Calculated properties

Crystal, Case, Theory, Remark, Result
bare TiN(100), "reaction [C8H18O3P]* + Mo(CO)6 → [C8H18O3P]Mo(CO)5* + CO at a full inhibitor layer of octylphosphonic acid (bound by OctPO3H2 → PC8H18O3* + ½ H2; 5.0 per nm²), less one molecule per cell,, 1.78 nm² cell", optB88-vdW//r²SCAN+rVV10, "not checked against measurements; from a constrained structure, not a true saddle", TS energy relative to separated reactants 3.02 eV; reaction barrier from the adsorbed state 3.71 eV
amorphous SiO₂ with 4.1×10¹⁴ OH/cm², "reaction O-[C5H10F3Si]* + MoO2Cl2 → O-MoOCl2(O[C5H10F3Si])* at a full inhibitor layer of (dimethylamino)dimethyl(3,3,3-trifluoropropyl)silane (bound by SiMe2(C2H4CF3)(NMe2) + H* → SiC5H10F3* + C2H7N; 2.1 per nm²), 10 Pa gas pressure, 1.45 nm² cell", transition-state theory on r²SCAN+rVV10, not checked against measurements; an unconfirmed saddle; one patch of a glass that a learned potential made; the slab has a lower form; with estimated vibrations, "log₁₀ of the Arrhenius prefactor for the surface reaction starting from the adsorbed state, in s⁻¹, at 400 °C 11.6; log10 of the rate constant from the adsorbed state in s⁻¹ at 400 °C -1.9"
bare Ru(0001), "reaction C8H17S* → C8H16 + SH* at a full inhibitor layer of 1-octanethiol (bound by OctSH → C8H17S* + ½ H2; 5.7 per nm²), 1.57 nm² cell", transition-state theory on r²SCAN+rVV10, this method missed its lab check on layers' densities and losses; the loss may only thin the layer; with estimated vibrations, "log10(r_net / s⁻¹) per site at 150 °C, competing reactions neglected -9.6; log10(r_net / s⁻¹) per site at 250 °C, competing reactions neglected -4.3; log10(r_net / s⁻¹) per site at 350 °C, competing reactions neglected -0.7; log10(r_net / s⁻¹) per site at 450 °C, competing reactions neglected 1.8"
m-HfO₂(1̄11) with surface chlorine in both bridging (6.9 nm⁻²) and terminal (2.3 nm⁻²) positions, "tricarbonyl(2,3-dimethylbutadiene)ruthenium adsorbed, A = 1.31 nm² per cell", transition-state theory on r²SCAN+rVV10, not checked against measurements; includes the strain of a crowded layer, log10 of the rate coefficient for molecular desorption in s⁻¹ at 150 °C 12.0
clean (111) facet of Cu, "dicobalt hexacarbonyl tert-butylacetylene adsorbed, A = 1.48 nm² per cell", r²SCAN+rVV10, "a lower, reacted state exists; the adsorbed molecule has a nearly broken bond", Δμ per cell on adsorption (positive for positive end outward) 0.24 e Å; change in work function upon adsorption -0.29 eV; ZPE correction to the adsorption energy -0.09 eV
clean (110) facet of W, "WOCl4 adsorbed on a full inhibitor layer of butanethiol (bound by BuSH → C4H9S* + ½ H2; 6.1 per nm²), A = 1.48 nm² per cell", r²SCAN+rVV10, "not checked against measurements; the adsorbed precursor is ionized, so this holds only at about one per cell", "molecular E_ads, negative for exothermic adsorption -1.33 eV"